We ran PBEsol on r2SCAN+rVV10 geometries on a shorted capacitor of polar (Pca21) Hf0.5Zr0.5O2 (111) between Ir(111) electrodes (6 cation planes thick, ordered alloy, fcc Ir strained to fit the film, abrupt single-domain model, polarization counted from cubic fluorite, with 1/2 O removed and 1/2 F added for each outermost cation at its top interface, at the bottom electrode) (remark: the same calculation in r2SCAN+rVV10 missed its lab check; includes any change in the interface's bonding) and found that its electron barrier with polarization pointing away from the electrode minus that with it pointing toward the electrode is -0.15 eV.
When a shorted capacitor of polar (Pca21) Hf0.5Zr0.5O2 (001) between Ti-ended TiN(111) electrodes (8 cation planes thick, ordered alloy, rock-salt TiN strained to fit the film, abrupt single-domain model, polarization counted from cubic fluorite, with W in place of all the outermost cations and 1 O added for each outermost cation at its top interface, at the bottom electrode) is calculated with PBEsol with a finer k-mesh on r2SCAN+rVV10 geometries (remark: the same calculation in r2SCAN+rVV10 missed its lab check; sensitive to spin; includes any change in the interface's bonding), the electron barrier with polarization pointing away from the electrode minus that with it pointing toward the electrode is 0.62 eV.
We ran PBEsol on r2SCAN+rVV10 geometries on a shorted capacitor of polar (Pca21) Hf0.5Zr0.5O2 (001) between W(110) electrodes (8 cation planes thick, ordered alloy, bcc W strained to fit the film, abrupt single-domain model, polarization counted from cubic fluorite, with Sr in place of all the outermost cations and 1 O removed for each outermost cation at its top interface, at the bottom electrode) (remark: the same calculation in r2SCAN+rVV10 missed its lab check; includes any change in the interface's bonding) and found that its electron barrier with polarization pointing away from the electrode minus that with it pointing toward the electrode is -0.18 eV.
We ran TASK on r2SCAN+rVV10 geometries on a shorted metal-ferroelectric-metal structure of Pca2_1 Hf₀.₅Zr₀.₅O₂(001) with Mo(110) as top and bottom electrodes (8 cation planes thick, ordered alloy, bcc Mo strained to fit the film, abrupt single-domain model, polarization counted from cubic fluorite, with Ti in place of the metal of the electrode's first plane at its top interface, at the top electrode) (remark: the same calculation in r2SCAN+rVV10 missed its lab check; a band edge is near the Fermi level in r2SCAN+rVV10, so carriers may spill into the film; electrons in the film probably pin an interface's barrier; includes any change in the interface's bonding) and found that its electron barrier with polarization pointing away from the electrode minus that with it pointing toward the electrode is 0.88 eV.
When a shorted metal-ferroelectric-metal structure of Pca2_1 ZrO₂(001) with W(110) as top and bottom electrodes (8 cation planes thick, bcc W strained to fit the film, abrupt single-domain model, polarization counted from cubic fluorite, with 1/2 F added for each outermost cation at its top interface, at the top electrode) is calculated with TASK on r2SCAN+rVV10 geometries (remark: the same calculation in r2SCAN+rVV10 missed its lab check; includes any change in the interface's bonding), the electron barrier with polarization pointing away from the electrode minus that with it pointing toward the electrode is -0.48 eV.